| Compound | System | Method | Remark | Result |
|---|---|---|---|---|
| freestanding (110)-oriented tetragonal HfO$_2$ (P42/nmc) thin film with a thickness of 8 cation layers | Miller indices refer to a 3.6 × 3.6 × 5.2 Å cell, 2 O per 26 Å² cell on each surface replaced by 2 F each | r2SCAN+rVV10 | not checked against measurements; it may have no barrier to the lower form; only metastable | ⟨d$_{bond}$⟩ in cation layer 7 from the higher-E$_{vac}$ face 2.127 Å; ⟨d$_{bond}$⟩ in cation layer 8 from the higher-E$_{vac}$ face 2.085 Å |
| free-standing (010) slab of monoclinic (P21/c) Hf$_{0.5}$Zr$_{0.5}$O$_2$ with 8 cation layers | clean surfaces, Hf and Zr occupying alternate lattice planes | r2SCAN+rVV10 | not checked against measurements | ⟨d$_{bond}$⟩ in cation layer 7 from the higher-E$_{vac}$ face 2.137 Å; ⟨d$_{bond}$⟩ in cation layer 8 from the higher-E$_{vac}$ face 2.086 Å |
| isolated slab with 8 metal-atom layers built from bulk ferroelectric Pca21 ZrO$_2$ in the (101) orientation | polar c axis, 1 HCl adsorbed on each surface per 37 Å² cell, surfaces labeled by the as-cut polarization | r2SCAN+rVV10 | not checked against measurements; the film left that phase as it relaxed, and what it became depends on the search | avg. bond length (cation layer no. 7 from the +P surface) 2.121 Å; avg. bond length (cation layer no. 8 from the +P surface) 2.123 Å |